1. C22H28CuN2O10 (P-1, triclinic): r²SCAN+rVV10 magnetisation 0.021 T
2. Na3Ho2ScSe6 (C2/m, monoclinic): r²SCAN+rVV10 shifted to the HSE06 gap refractive index at 589 nm (perpendicular to the ab plane) 2.43, refractive index at 589 nm (along b) 2.65, refractive index at 589 nm (along a) 2.65
3. SmSnF7 (P21/c): r2SCAN bulk modulus 49 GPa
4. C4H14Li2O12P4 (C2/c, monoclinic): r²SCAN+rVV10 gap slope with pressure 57.4 meV/GPa, calculated gap slope with log volume -1.17 eV, calculated least direct gap slope with log volume -1.56 eV, hydrostatic bulk modulus 20.4 GPa